rhombohedral RbSbTe₂ (R-3m, #166) by r2SCAN+rVV10 => K0 30 GPa
orthorhombic BaNdAlO₄ (P2₁2₁2₁, #19) by r2SCAN meta-GGA => atomic volume 14.4 Å3/atom
orthorhombic La₁₁Rh₄In₉ (Cmmm, #65) by r2SCAN meta-GGA (remark: another defect is cheaper) => lowest antisite pair formation energy 1.47 eV
La2Cr2Co12Si3 (R-3m) by r2SCAN meta-GGA => magnetic moment per atom 0.85 μ_B/atom
trigonal Co₂Ir(0001) surface (P-3m1, #164), slab: large by r2SCAN meta-GGA => r²SCAN adsorption energy of H -0.28 eV, r²SCAN adsorption energy of S -1.53 eV, r2SCAN adsorption energy of H relative to that of S 1.25 eV
triclinic K₅Mn₂O₈(O₂)₂ (P-1, #2) by r2SCAN meta-GGA => magnetic moment per atom 0.00 μ_B/atom
cubic GeSi₇ (P-43m, #215) by r2SCAN meta-GGA => D_calc 2.74 g cm⁻³, E_compound − E_competing phases 4 meV per atom, cohesive energy Ec 4.57 eV atom⁻¹
rhombohedral Ba₂NF (R-3m, #166) by r2SCAN+rVV10 => atomic volume 22.5 Å3/atom